DFT results

1. SrMgSn2 (Pnma): r2SCAN meta-GGA DOS at the Fermi level (SOC included) 0.19 per eV per atom
2. OsAlCaO₆ (No. 163): r2SCAN meta-GGA DOS at the Fermi level (SOC included) 0.18 per eV per atom, cohesive energy per atom with spin-orbit coupling (SOC) 5.58 eV atom⁻¹
3. Co₂TaZr₂ (No. 71): r2SCAN meta-GGA DOS at the Fermi level (SOC included) 0.80 per eV per atom, cohesive energy per atom with spin-orbit coupling (SOC) 5.75 eV atom⁻¹
4. TaWAl6 (P4/mmm): r2SCAN meta-GGA DOS at the Fermi level (SOC included) 0.41 per eV per atom, cohesive energy per atom with spin-orbit coupling (SOC) 4.82 eV atom⁻¹
5. Au₁₄AgPt (No. 38): r2SCAN meta-GGA DOS at the Fermi level (SOC included) 0.39 per eV per atom
6. Ga₂La₅Te₂ (No. 64): r2SCAN+rVV10 DOS at the Fermi level (SOC included) 0.57 per eV per atom
7. Zn₂CoHf₆ (No. 189): r2SCAN meta-GGA DOS at the Fermi level (SOC included) 1.10 per eV per atom, cohesive energy per atom with spin-orbit coupling (SOC) 5.03 eV atom⁻¹
8. NiCo₂Ta (No. 119): r2SCAN meta-GGA DOS at the Fermi level (SOC included) 0.51 per eV per atom, cohesive energy per atom with spin-orbit coupling (SOC) 5.49 eV atom⁻¹
9. Zn₂Pd₉Sb (No. 123): r2SCAN meta-GGA DOS at the Fermi level (SOC included) 0.82 per eV per atom
10. Ir2Cu (P-3m1): r2SCAN meta-GGA DOS at the Fermi level (SOC included) 0.70 per eV per atom, cohesive energy per atom with spin-orbit coupling (SOC) 5.50 eV atom⁻¹
11. MnPd12Au3 (P4/mmm): r2SCAN meta-GGA DOS at the Fermi level (SOC included) 0.97 per eV per atom
12. Sn₁₃Rh₄La₃ (No. 223): r2SCAN meta-GGA DOS at the Fermi level (SOC included) 0.30 per eV per atom